Calculated properties

## Ba1 Ca2 O8 Sr1 [C2/m, no. 12]
DFT-LDA results
remark: doubtful: it includes the strain energy of another functional's geometry
enthalpy of mixing ΔH_mix from the C2/m end members SrCaO₄ and BaCaO₄: 9.794 meV atom⁻¹